low-density amorphous InGaZnO4 (5.53 g/cm³), O atom (bonded to 1 Ga and 2 Zn; to 1 In, 1 Ga and 2 Zn without the defect; 2.67 Å from the defect) at an O vacancy (charge +2; the missing O was bonded to 1 Ga and 2 Zn; nearest metals Zn at 2.3 Å, Ga at 2.3 Å, Ga at 3.0 Å, Zn at 3.2 Å and Ga at 3.8 Å); r2SCAN meta-GGA (remark: not checked against measurements; a learned potential made the glass; includes a lasting rearrangement of the glass; without the cell's charged background, about 0.2 eV higher per unit of positive charge; with the core hole its sign may differ); O 1s binding energy shift in the initial-state approximation, relative to the O mean in the pristine film: -0.16 eV; initial-state chemical shift of the O 1s XPS binding energy from the same atom's defect-free value: -0.14 eV